Task: estimate the HSE result for Hf<sub>2</sub>CoNiSi<sub>2</sub>Ge<sub>2</sub> (#6).
Answer: volume 14.7 Å³ per atom

Task: estimate the r²SCAN result for Sc<sub>2</sub>Mn<sub>2</sub>Ga<sub>2</sub>C (#12).
Answer: volume 14.4 Å³ per atom

Task: estimate the r²SCAN result for Au<sub>4</sub>Ag<sub>3</sub>CdIn (#8).
Answer: volume 18.1 Å³ per atom

Q: What does PET-OMat-S (machine-learned potential) give for Zr<sub>2</sub>Sn (#140)?
A: The volume is 23.0 Å³ per atom.

Task: estimate the r²SCAN result for Cu<sub>3</sub>Ag<sub>2</sub>Zn (#65).
Answer: volume 13.8 Å³ per atom

Task: estimate the r2SCAN+rVV10 result for Ga<sub>2</sub>BN<sub>3</sub> (#38).
Answer: volume 11.5 Å³ per atom

Q: What does SevenNet-0 (machine-learned potential) give for Sr3Nb2O8 (R-3m)?
A: The volume is 16.4 Å³ per atom.

Q: What does GGA-PBEsol give for Ti<sub>12</sub>AlCd<sub>3</sub>P<sub>2</sub> (#174)?
A: The volume is 16.6 Å³ per atom.

Task: estimate the MACE-MPA-0 (machine-learned potential) result for Pt7AlGe2 (I4/mmm).
Answer: volume 16.1 Å³ per atom

Task: estimate the MACE-MPA-0 (machine-learned potential) result for TiCrC (#160).
Answer: volume 11.0 Å³ per atom

Q: What does PET-OMAD-S+D3(BJ) (machine-learned potential) give for AsSeCl (P3m1)?
A: The volume is 22.3 Å³ per atom.

Q: What does PET-OMAD-S (machine-learned potential) give for Mg<sub>2</sub>La<sub>3</sub>Ag (#123)?
A: The volume is 28.7 Å³ per atom.